Hf₄Ir₃Cu (I4/mmm) by HSE06 => formation energy -0.9 eV per atom